Ni3Ga (R-3m) | PET-OMat-S (machine-learned potential) | V/N 11.4 Å³/atom
Al5CoIr4 (P4/mmm) | MS2 | DOS within ~0.2 eV of EF 0.190 states/eV per atom | spin polarisation of the electronic states near the Fermi level 37.88 % | maximum local spin moment 0.782 μ_B
LaMg5 (P4/mmm) | GGA-PBEsol | DOS within ~0.2 eV of EF 0.522 states/eV per atom
AlCu3Mn2 (P4mm) | PET-OMat-S (machine-learned potential) | C44 99.07 GPa | VRH Poisson's ratio 0.319 | polycrystalline longitudinal sound velocity 4.932 km/s | polycrystalline transverse sound velocity 2.542 km/s | Debye temperature ΘD from the average sound velocity 362.1 K
B1 AlN, under uniaxial strain of +1.5% in the [001] direction, other dimensions fixed | MN12-L | hole effective mass mh* harmonically averaged over directions 0.629 m₀
GaIn3Ni4Ba2 (P-4m2) | PET-OMat-S (machine-learned potential) | V/N 22.2 Å³/atom
KRbCs4As2 (P-6m2), lattice parameters set to Cs4RbKSb2 values | LDA | calculated band gap 0.00 eV
CGe13Si2 (P3m1) | PET-OMAD-S (machine-learned potential) | lowest Γ-point phonon frequency excluding acoustic modes (imaginary reported as negative) 31.75 cm-1